1. YCm5N6 (C2/m): r²SCAN maximum ρλ over the transport axes 82.9 ×10⁻¹⁶ Ω m², spin polarisation of the current 90 %
2. tetragonal Ga4V2Ca (I4/mmm): r²SCAN avg. Bader vol. (Ca) 12.8 Å3, avg. Bader vol. (V) 13.1 Å3, avg. Bader vol. (Ga) 19.7 Å3
3. tetragonal PdRh3Ba2Sb4 (P-4m2): r²SCAN Pd NQCC (absolute value) 60.2 MHz, highest NQR transition frequency for Pd 18.1 MHz
4. tetragonal AlCu2AgSe4 (I-42m): r²SCAN plasma energy ħω_p 2.82 eV, rms Fermi velocity ⟨v_F²⟩^(1/2) 2.84 ×10⁵ m/s, resistivity–mean free path product (ρλ) 20.0 ×10⁻¹⁶ Ω m², lowest Drude plasma frequency 2.70 eV, maximum plasma energy ħω_p 2.88 eV, ρλ product along the best axis 19.3 ×10⁻¹⁶ Ω m²
5. monoclinic Ir2Ca2Ge2C (C2/m): r²SCAN maximum ρλ over the transport axes 45.8 ×10⁻¹⁶ Ω m²
6. orthorhombic Pd2Ir3La2B4 (Fmmm): r²SCAN bare Drude plasma energy 3.13 eV, minimum unscreened plasma energy over polarizations 2.55 eV, first (lowest) plasmon energy 13.12 eV, solar absorptivity of the opaque material 50 %, visible light transmittance of a 10 nm film 34 %, hyperbolic bandwidth 0.00 eV
7. orthorhombic Ag5As (Amm2): r²SCAN stiffness coefficient c44 15.4 GPa, stiffness coefficient c55 17.2 GPa, stiffness coefficient c66 15.6 GPa
8. monoclinic NiCuSrF6 (C2): r2SCAN+U Cu NQCC (absolute value) 146 MHz, highest NQR transition frequency for Cu 73.2 MHz, main component Vzz of the EFG tensor at Ni 1.97 ×10²¹ V/m², asymmetry parameter of the electric field gradient at Ni 0.05, Ni NQCC (absolute value) 7.73 MHz, highest NQR transition frequency for Ni 3.87 MHz